Calculated properties

α-cristobalite SiO2(101) with 4.9 single silanols per nm², surface O atom (bonded to H and Si, and to Al of the adsorbate; level with the adsorbate-free surface's top heavy atom) beside the adsorbed product of the step O-AlCl2* + NH3 → O-AlCl(NH2)* + HCl (earlier: AlCl3 monomer binds at O-H and loses Cl as HCl), coverage 0.61 per nm²; r2SCAN ΔSCF on r2SCAN+rVV10 geometries (remark: its lab check passed, but had no case like this; the product may have lower forms); oxygen 1s ionisation energy referred to the adsorbate-free surface's vacuum level after calibration against a single measured line: 540.45 eV; O 1s binding energy shift relative to the substrate peak: 2.47 eV; initial-state component of the O 1s binding energy shift with respect to the substrate line: 2.09 eV; final-state (screening) contribution to the O 1s binding energy shift from the substrate line: 0.38 eV